DFT results

PBEsol on HSE06 geometries gives a fluorine–hydrogen defect pair (F_O–H_i) in zircon-type ZrSiO4 (charge +1, spin 1/2, about C1 symmetry, nucleus: Si with 4 O at 1.60 to 1.73 Å, 3.11 Å from the atom with the most spin) (remark: this charge is never the stable one) an integrated spin magnetization in the atom's Voronoi volume of 0.002 electrons.
LC-ωPBE-D3(BJ)/SMD//B3LYP-D4 gives the Si-Si bond oxidation step with ClO⁻(aq) for Si(OH)2-Si on a (100)-like edge of a ten-atom cage cluster cut from bulk Si and terminated with H (single-step oxidation in 1 M etchant, 3 extra water molecules treated explicitly) (remark: this method missed its lab check; the change with temperature is unreliable; only the oxidant's O transfer was searched, and its Cl transfer may be much faster) a log10 of the per-bond transition state theory rate in s⁻¹ at 80 °C in 1 M etchant of 4.6.
r²SCAN-D4//ωB97X-D3(BJ) predicts that the gas-phase ion-pair formation e⁻ + TiCl3(hfac) → TiCl2(hfac)⁺ + Cl⁻ + e⁻ (hfac: hexafluoroacetylacetonato) (remark: not checked against measurements) has a 0 K thermochemical threshold energy of 7.30 eV.
DD-r²SCAN gives a substitutional sodium impurity at the calcium site (NaCa) in calcium fluoride (Fm-3m, no. 225) (N↑ − N↓ equivalent to 1 μB at q = 0 and 0 μB at q = -1) (remark: such values missed their lab check) a photon energy of vertical emission on electron capture at charge 0, if radiative of 5.71 eV, an E_abs for electron photoemission to the conduction band from q = -1 (vertical) of 12.12 eV, a vertical PL energy, valence band hole captured by the defect at q = -1 of 0.65 eV and a vertical optical ionization energy, hole to the valence band, initial charge state 0 of 7.05 eV.
r²SCAN+rVV10 predicts that a w-Al0.67Sc0.33N(0001) capacitor (Pt(111) electrodes, shorted, V = 0) (8 cation planes thick, ordered alloy with zigzag chains of the rarer cation, fcc Pt strained to fit the film, abrupt single-domain model, with Ti in place of the metal of the electrode's first plane at its top interface, polarized away from the top interface, at the interface that the polarization points away from) (remark: not checked against measurements; an electrode reconstructed) has a distance between the film's outermost cation plane and the first electrode plane of 2.42 Å, a first-layer buckling of the electrode of 0.08 Å, a Bader charge per unit area of the electrode half nearer the interface of 6.55 e/nm², an average Bader charge of the film's outermost N atoms of -2.19 e and a maximum protrusion of film nitrogen beyond the film's outermost cations of 0.86 Å.
TASK on r²SCAN geometries gives MgZnO2 (Pmc21) with W on 12.5% of the Mg sites (2.6×10²¹ cm⁻³) (ordered alloy, periodic array of neutral dopants, at the undoped r2SCAN lattice, no spin-orbit coupling) (remark: not checked against measurements; the host is distorted throughout the cell) a minority-channel W d-level centroid in the conduction band, E − E_VBM of 5.88 eV, a lowest energy of the minority-spin W d-like level lying in the conduction band, measured from the valence-band maximum of 4.38 eV, an upper edge of the minority-spin W d resonance in the conduction band relative to the VBM of 8.52 eV, an electron filling of the minority-spin tungsten d level within the conduction band of 0.0 % and a W site projection of the spin-minority W d-derived conduction-band state of 55 %.
r²SCAN gives C_P substitutional defect at a 90° Shockley partial with In core in indium phosphide (F-43m, no. 216) (Burgers vector 1/6⟨112⟩, line along ⟨110⟩, glide plane (111), core structure: glide set, with the double-period reconstruction, one defect per 16.7 Å of line) (remark: this method missed its lab check in Si; includes the potential of a charged line, which depends on the cell) a binding energy to the dislocation (positive = attractive) at a Fermi level 0.54 eV above the VBM of 0.63 eV and a binding energy to the dislocation (positive = attractive) at a Fermi level 1.03 eV above the VBM of -0.14 eV.
ωB97M-V//ωB97X-D3(BJ) predicts that the gas-phase ligand exchange MoH2Cp2 + Al(N(CH3)2)3 → MoH(N(CH3)2)Cp2 + AlH(N(CH3)2)2 (remark: not checked against measurements) has a molar reaction enthalpy Δ_rH at T = 298 K of 120.2 kJ mol⁻¹, a free enthalpy of reaction Δ_rG at 100 °C and 1 bar of 114.3 kJ mol⁻¹, a free enthalpy of reaction Δ_rG at 200 °C and 1 bar of 112.4 kJ mol⁻¹, a free enthalpy of reaction Δ_rG at 300 °C and 1 bar of 110.5 kJ mol⁻¹ and a free enthalpy of reaction Δ_rG at 400 °C and 1 bar of 108.4 kJ mol⁻¹.
r²SCAN+rVV10 predicts that Hf0.5Zr0.5O2 + 12.5 at.% Gd (cation basis), orthorhombic Pbca, antipolar, with 3.12% of O sites empty to balance the dopant charge (Hf14Zr14Gd4O62 SQS supercell, one configuration, matched to the polar phase's (001) plane at -2% biaxial strain, own lowest-energy orientation) has an effective number of nearest neighbors of Gd of 6.7, an average length of bonds to Gd of 2.313 Å, an effective number of nearest neighbors of Hf of 6.6, an average length of bonds to Hf of 2.122 Å, an effective number of nearest neighbors of Zr of 6.6 and an average length of bonds to Zr of 2.139 Å.
PBEsol predicts that S on Ge's site next to interstitial H in diamond-cubic Ge (Fd-3m) (at the measured lattice, charge +1, C3v symmetry, local vibrational mode: the highest of 3, mainly a stretch of Ge-H) (remark: the cell may be too small) has a vibrational wavenumber in the harmonic approximation using a cell with 64 sites and a single k point of 1982 cm⁻¹.
r²SCAN predicts that an O atom (bonded to 3 In at 2.05 to 2.12 Å) in a-InGaZnO (In:Ga:Zn = 3:2:1) (defect-free, melt-quenched sample 4) (remark: such values missed their lab check; a learned potential made the glass) has an oxygen-17 quadrupolar coupling C_Q of 5.39 MHz and an EFG asymmetry parameter η of 0.20.
DD-RSH-CAM gives a substitutional bismuth impurity at the barium site (BiBa) in rhombohedral barium titanate (remark: a further charge may be stable) an upper limit of the stable charge-state range of 1 e and a lower limit of the stable charge states of 0.00 e.